rubidium cadmium arsenide RbCdAs (P4/nmm)
functional: r2SCAN+rVV10 with independent particles and r2SCAN+rVV10's gap, where absorption reaches 1 per μm
remark: by direct transitions alone, 0.14 eV above the indirect gap
photon energy at α = 1 × 10⁴ cm⁻¹: 0.73 eV

titanium niobium oxide Ti4Nb2O13 (C2/c)
functional: r2SCAN with independent particles and HSE06's gap, where absorption reaches 1 per μm
remark: 0.38 eV above the gap
photon energy at α = 1 × 10⁴ cm⁻¹: 4.02 eV

delafossite copper(I) gallium oxide
functional: r2SCAN+rVV10 with independent particles and HSE06's gap, where absorption reaches 1 per μm
remark: by direct transitions alone, 1.93 eV above the indirect gap
photon energy at α = 1 × 10⁴ cm⁻¹: 4.43 eV

rubidium gold fluoride Rb2AuF (I4/mcm)
functional: r2SCAN+rVV10 with independent particles and r2SCAN+rVV10's gap, where absorption reaches 1 per μm
photon energy at α = 1 × 10⁴ cm⁻¹: 1.52 eV

KOCN (potassium isocyanate) (Ima2), gap: HSE06, wavelength: 589, thickness: 500
functional: r2SCAN with independent particles and HSE06's gap, where absorption reaches 1 per μm
remark: by direct transitions alone, 0.79 eV above the indirect gap
photon energy at α = 1 × 10⁴ cm⁻¹: 7.15 eV

Nb2O5 (I41/amd), gap: G0W0, wavelength: 589, thickness: 500
functional: r2SCAN with independent particles and G0W0's gap, where absorption reaches 1 per μm
remark: by direct transitions alone, 0.93 eV above the indirect gap
photon energy at α = 1 × 10⁴ cm⁻¹: 3.98 eV

Sr2La3N3H4 (I4/mmm)
functional: r2SCAN with independent particles and G0W0's gap, where absorption reaches 1 per μm
remark: by direct transitions alone, 0.03 eV above the indirect gap
photon energy at α = 1 × 10⁴ cm⁻¹: 1.00 eV

barium hafnium sulfide Ba3HfS5 (I4/mcm)
functional: r2SCAN+rVV10 with independent particles and HSE06's gap, where absorption reaches 1 per μm
photon energy at α = 1 × 10⁴ cm⁻¹: 2.31 eV

sodium barium phosphide Na4BaP2 (R-3m)
functional: r2SCAN+rVV10 with independent particles and HSE06's gap, where absorption reaches 1 per μm
remark: by direct transitions alone, 0.05 eV above the indirect gap
photon energy at α = 1 × 10⁴ cm⁻¹: 1.65 eV

CaCd(SeCN)4 (P-1), gap: own, wavelength: 589, thickness: 500
functional: r2SCAN with independent particles and r2SCAN's gap, where absorption reaches 1 per μm
photon energy at α = 1 × 10⁴ cm⁻¹: 3.43 eV

potassium lithium arsenide K2LiAs (Cmcm)
functional: r2SCAN+rVV10 with independent particles and r2SCAN+rVV10's gap, where absorption reaches 1 per μm
remark: by direct transitions alone, 0.28 eV above the indirect gap
photon energy at α = 1 × 10⁴ cm⁻¹: 1.44 eV

monoclinic arsenic(III) telluride
functional: r2SCAN+rVV10 with independent particles and r2SCAN+rVV10's gap, where absorption reaches 1 per μm
remark: by direct transitions alone, 0.13 eV above the indirect gap
photon energy at α = 1 × 10⁴ cm⁻¹: 0.66 eV